crystal; case; functional; remark; stable defect charge at E_F − E_V = 0, with E_V that of Si [e]; thermodynamically stable charge state for E_F at the Si CBM [e]
interstitial H near the interface of SiO2 on Si(001) (model 2); 1.4 Å into the Si from interface 1, bonded to 2 Si at charge +1, bonded to 1 Si at charge -1; HISS; "one site in one model; shallow levels aren't counted; includes a wider rearrangement of the stack"; 1; -1
O-vacancy–2H complex near the interface of a HfO₂ overlayer on Si(001); 1.1 Å into the amorphous HfO2 from interface 1, the upper (001) face of Si against HfO2; r²SCAN; "one site in one model; shallow levels aren't counted"; 2; 0.00
an O vacancy near the interface of HfO2/SiO2 on Si(001) (model 2); 1.1 Å into the amorphous HfO2 from interface 3, the second interface of SiO2 with HfO2, at a site bonded to 2 Hf + 1 Si; HISS; "one site in one model; shallow levels aren't counted; includes a wider rearrangement of the stack; a lower structure may be missing"; 2; 0.00
In_Si close to the Si₃N₄–Si(001) interface; 3.9 Å into the Si from interface 1; r²SCAN; "one site in one model; shallow levels aren't counted"; 0.00; -1